Computed values

1. Si supercell with 4 Si removed and 1 B and 1 Sb inserted (structure 273041): PBEsol E$_{rel}$ (start = 0) -1.46 eV